Pb₄SnSSe₄(11-20) surface (space group No. 160), 8.5 Å thick layer
functional: HSE
average nearest-neighbor distance: 2.788 Å
film thickness (nucleus to nucleus): 6.740 Å
shortest interatomic contact: 2.631 Å

VPd₅Au₂(100) surface (space group No. 139), 3.9 Å thick layer
functional: PBEsol+DMFT
largest persistent d-electron local moment in the paramagnet: 1.104 μ_B
largest instantaneous d-electron local moment: 2.049 μ_B
quasiparticle mass renormalization: 1.730

Cd₄ZnS₄Te (space group No. 160)
functional: GGA-PBEsol
bulk modulus B: 57 GPa

Pd6SnBi2 (space group Cm)
functional: r2SCAN+SOC
density of states N(E) averaged over approximately EF ± 0.4 eV: 0.364 states/eV per atom

Ag₄Zn₂Al (space group No. 65), neutral Ag self-interstitial (Agᵢ), 28-atom supercell, referenced to the pure elements
functional: r²SCAN
remark: doubtful: it includes the strain energy of another functional's geometry
formation energy: -0.1 eV

Y3AgZn2 (space group P4/mmm), (101) surface, 10.1 Å film
functional: GGA-PBEsol
surface energy: 1.4 J/m²

Cd2SSe (space group P3m1), (11-20) surface, 6.3 Å film
functional: GGA-PBEsol
surface energy: 0.4 J/m²

ScTi₅Co₆ (space group No. 12), Hf dopant on a Ti site (Hf(Ti)) (site 2 of 3), substitution level 1/10
functional: GGA-PBEsol
energy of substitution: 0.2 eV

LiScI₄ (space group No. 12)
functional: HSE06+D3
theoretical Eg: 2.6 eV

CaLaNi₄Ge₂(11-20) surface (space group No. 187), 8.1 Å thick layer
functional: GGA-PBEsol
surface energy: 1.5 J/m²

Ca₂Ru₂O₇ (space group No. 141), F dopant on an O site (F(O)) (next to 2 Ru), substitution level 1/28
functional: HSE
remark: doubtful: the cell isn't fully relaxed
density of states N(E) averaged over approximately EF ± 0.4 eV: 0.277 states/eV per atom

SrAg₄Ge₂(100) surface (space group No. 65), 8.8 Å thick layer
functional: HISS
remark: doubtful
density of states N(E) averaged over approximately EF ± 0.2 eV: 0.331 states/eV per atom

MgCu₅O₈ (space group No. 119), Ag dopant on a Cu site (Ag(Cu)) (4-fold site), substitution level 1/10
functional: GGA-PBEsol
remark: not the ground state
energy of substitution: 1.4 eV

TaMoSe4 (space group Cm)
functional: r2SCAN+D3(BJ)
theoretical Eg: 0.0 eV

Al₄SeS₃Cl₄ (space group No. 156)
functional: HSE06+D3
elastic constant C44: 2.50 GPa
mixing energy relative to AlSCl and AlSeCl in the P3m1 structure: 1.898 meV per atom
Poisson's ratio (Voigt–Reuss–Hill average): 0.275

Mg4Zn2S4TeSe (space group Cm)
functional: HSE
remark: doubtful: it includes the strain energy of another functional's geometry
mixing energy relative to Mg₂ZnS₂Se and Mg₂ZnS₂Te in the Cmc21 structure: 4.214 meV per atom

Ba₂RuO₂Se₂(010) surface (space group No. 12), 10.0 Å thick layer
functional: HSE12s
theoretical Eg: 0.7 eV

thortveitite-type indium digermanate, Pt dopant on a Ge site (Pt(Ge)), substitution level 1/6
functional: GGA-PBEsol
cell parameter a: 6.545 Å
unit cell dimension b: 8.883 Å
lattice parameter c: 5.061 Å
⟨dNN⟩ (dopant site, 4-fold coordination): 1.944 Å
change in average atomic volume: 0.581 %

BaPdZnSb₂ (space group No. 67), Bi dopant on a Sb site (Bi(Sb)) (4-fold site), substitution level 1/12
functional: r²SCAN
cell parameter a: 6.805 Å
unit cell dimension b: 6.809 Å
lattice parameter c: 10.99 Å
⟨dNN⟩ (dopant site, 4-fold coordination): 2.829 Å
change in average atomic volume: 0.630 %

MoPtNi2 (space group I-4m2)
functional: r²SCAN
ΔHf: -0.2 eV/atom

ZrPd14Sn (space group P4/mmm), neutral Pd vacancy (site 4 of 5), 32-atom cell
functional: GGA-PBEsol
density of states N(E) averaged over approximately EF ± 0.4 eV: 0.987 states/eV per atom

palmierite-type Ba₃Nb₂O₈ (space group No. 166)
functional: DD-r2SCANH
theoretical largest spacing between adjacent energy levels near the Fermi level: 7.529 eV
theoretical energy gap between occupied and unoccupied states: 7.529 eV

YFe4Sn6 (space group I-42m)
functional: BEEF-vdW
theoretical Eg: 0.0 eV

RbKSr₂Bi₂ (space group No. 99)
functional: HSE
harmonic mean of the directional hole effective masses: 0.905 m0

SnGe₄Si(010) surface (space group No. 8), 6.1 Å layer with hydrogen surface passivation
functional: r²SCAN
ionization potential (IP): 4.7 eV

Fe8Al3 (space group R-3m)
functional: GGA-PBEsol
magnetic moment: 1.4 μ_B/atom

CoTiRhSe₄(010) surface (space group No. 8), 8.7 Å thick layer
functional: r²SCAN
density of states N(E) averaged over approximately EF ± 0.2 eV: 0.308 states/eV per atom
spin polarization near the Fermi level: -0.39 %
highest spin moment of any atom: 2.026 μ_B

ordered K₀.₅Li₀.₅Br(010) surface (space group No. 63), 21.7 Å thick layer
functional: mBEEF
theoretical Eg: 4.9 eV

Hf₆CoSe₂ (space group No. 157), Br dopant on a Se site (Br(Se)), substitution level 1/6
functional: r²SCAN
density of states N(E) averaged over approximately EF ± 0.4 eV: 0.580 states/eV per atom

PdPt3O2Cl4 (space group C2/m)
functional: r²SCAN
ΔHf: -0.5 eV/atom

Mn5Si3-type Zr5Si3 (space group P63/mcm), Fe substituting for Si, 1 in 12
functional: PET-OMat-S (machine-learned potential)
energy of substitution: 2.6 eV

ZrTiNb₂Mn₈ (space group No. 156)
functional: HSE
remark: doubtful: the cell isn't fully relaxed
density of states N(E) averaged over approximately EF ± 0.4 eV: 0.760 states/eV per atom